Ba4Hf3ZrS12 (P-1) | HSE06@PBE | calculated bandgap 2.14 eV